First-principles data

Hf2Co (P-3m1, trigonal), fixed Hf2Ru cell by DFT-PBEsol => lowest optical phonon frequency at Γ (imaginary shown as negative) -53.46 cm^-1
HfMoSi4C6 (Pmm2, orthorhombic) by DFT (LDA) => mean density of states in a window of roughly ±0.4 eV centred on EF 0.189 states/eV per atom
La3RuZn2 (P4/mmm, tetragonal), (001) in-plane biaxial strain of -1.6% by DFT (r2SCAN) => mean density of states in a window of roughly ±0.2 eV centred on EF 0.941 states/eV per atom, E(ε) − E(0) 2.812 meV per atom, half-trace of the in-plane stress tensor (compression negative) -1.145 GPa
Cs2YSbTe4 (P2/m, monoclinic) by DFT (LDA) (remark: doubtful: it includes the strain energy of another functional's geometry) => ΔEf -0.96 eV atom⁻¹
La7In (Fm-3m) by HISS => V/N 36.3 A^3/atom
Li2AcAlTeSe2S (P1, triclinic) by DFT-PBEsol => ΔEf -1.34 eV atom⁻¹
YLuInF7 (Amm2) by BEEF-vdW => conduction-band effective mass 1.04 m₀
ReNiPdSe6 (P312, trigonal) by r2SCAN+rVV10 => V/N 19.7 A^3/atom
InSbSeTe2 (C2/m, monoclinic), +3% uniaxial deformation along [010] by r2SCAN+D3(BJ) => lowest optical phonon frequency at Γ (imaginary shown as negative) 38.38 cm^-1
Ru2CoAl4 (R-3m, rhombohedral), +2% uniaxial deformation along [11-20] by hybrid DFT (HSE06) => theoretical Eg 0.00 eV
CdBeSeTe (P3m1) by DFT (r2SCAN) => ΔEf -0.56 eV atom⁻¹
Ti4RhIn (P4/mmm, tetragonal) by MACE-MPA-0 (machine-learned potential) => second-order elastic constant C44 83.48 GPa, Poisson's ratio (Hill) 0.329, polycrystalline longitudinal elastic wave velocity vl 5.365 km s⁻¹, transverse sound velocity vt of the polycrystalline aggregate 2.708 km s⁻¹, θD from the mean sound velocity 350.8 K
spinel magnesium indium selenide by DFT (r2SCAN) => ΔEf -0.91 eV atom⁻¹
Th2NBiO (P3m1, trigonal) by LAK (remark: doubtful: it includes the strain energy of another functional's geometry) => ΔEf -2.21 eV atom⁻¹
BaCa2Br6 (P-31m, trigonal), +1.2% uniaxial deformation along [0001] by hybrid DFT (HSE06) => lowest optical phonon frequency at Γ (imaginary shown as negative) 29.57 cm^-1
As3BN4 (P-43m, cubic) by DFT-PBEsol => ΔEf 0.67 eV atom⁻¹
B2 WMo by PET-OMAD-S (machine-learned potential) => structural energy difference relative to the Cmmm form -3.06 meV per atom
Hf3ZrN (Pm-3m, cubic) by BEEF-vdW => mean density of states in a window of roughly ±0.2 eV centred on EF 0.887 states/eV per atom
HfCu3 (Pm-3m) by DFT-PBEsol => V/N 14.2 A^3/atom
MgAsO3 (R-3) by DFT-PBEsol (remark: without LO-TO splitting) => top zone-centre optical mode 659 cm^-1
Be2Nb (P6/mmm, hexagonal) by hybrid DFT (HSE06) => lowest optical phonon frequency at Γ (imaginary shown as negative) 424.4 cm^-1
AgIn2PSe2 (I-4m2, tetragonal), (001) in-plane biaxial strain of -1% by hybrid DFT (HSE06) (remark: without LO-TO splitting) => top zone-centre optical mode 325 cm^-1
Ce2TeH4 (R-3m, rhombohedral) by DFT-PBEsol => transverse sound velocity vt of the polycrystalline aggregate 2.576 km s⁻¹, θD from the mean sound velocity 347.1 K
Hf2ZrVN2 (Pm), on the lattice of Hf2TiVN2 by revTPSS => mean density of states in a window of roughly ±0.2 eV centred on EF 0.427 states/eV per atom